Computed values

PET-OMat-S (machine-learned potential) run on Fe3Ni5Zn2 in P4/mmm, -1.5% (001) biaxial strain finished: strain-induced change in total energy = 2.767 meV atom⁻¹, mean in-plane stress (negative in compression) = -2.639 GPa